Computed values

We ran vdW-DF3-opt2 on Ta5MoN6 (Imm2) (remark: doubtful: it includes the strain energy of another functional's geometry) and found that its formation enthalpy is -1.26 eV per atom. We ran HSE on Sc4N3 (Pm-3m) and found that its formation enthalpy is -1.73 eV per atom. We ran SCAN on InAl3AsSb3 (R3m) (remark: doubtful: it includes the strain energy of another functional's geometry) and found that its formation enthalpy is -0.25 eV per atom. We ran optPBE-vdW on BaPtF6 (R-3m) and found that its formation enthalpy is -2.58 eV per atom. We ran LAK on AgNaCu2Se2 (P-3m1) (remark: doubtful: it includes the strain energy of another functional's geometry) and found that its formation enthalpy is -0.44 eV per atom. When ordered Ba0.875Sr0.125Si2 (Pm) is calculated with r²SCAN, the formation enthalpy is -0.45 eV per atom. When GaVO4 (I-4) is calculated with DFT-LDA, the formation enthalpy is -2.36 eV per atom. We ran rMS-RPBEl on FrRbKNaOBr2 (Imm2) and found that its formation enthalpy is -1.41 eV per atom. When Ta2V3Mo (R-3m) is calculated with HSE, the formation enthalpy is -0.24 eV per atom. When Cu2AuSn2 (P3m1) is calculated with PET-OMat-S (machine-learned potential), the formation enthalpy is -0.02 eV per atom. We ran PET-OMat-S (machine-learned potential) on CaAuNiGe2 (I-4m2) and found that its formation enthalpy is -0.43 eV per atom. When Sc2PBi (P63/mmc) is calculated with DFT-LDA (remark: doubtful: it relaxed to a cell whose proportions differ from the given one's by over 8%), the formation enthalpy is -1.20 eV per atom. We ran DFT-LDA on ScAgSSe (Cm) (remark: doubtful: it includes the strain energy of another functional's geometry) and found that its formation enthalpy is -1.25 eV per atom. When Hf4Nb4ZnIn (Cmmm) is calculated with GGA-PBEsol, the formation enthalpy is -0.11 eV per atom. We ran GGA-PBEsol on TiNiCu (Cmcm) and found that its formation enthalpy is -0.26 eV per atom. We ran r²SCAN on Cs4Na3LiSe4 (I-42m) and found that its formation enthalpy is -1.33 eV per atom.